First-principles data

crystal; case; functional; remark; quadrupole coupling C_Q of ¹⁷O [MHz]
amorphous Ga2O3; O atom (bonded to 3 Ga at 1.87 to 1.95 Å) (the highest in coupling of 3 such), quenched structure 1, no defects; LAK on r2SCAN geometries; "such values missed their lab check; a learned potential made the glass"; 6.15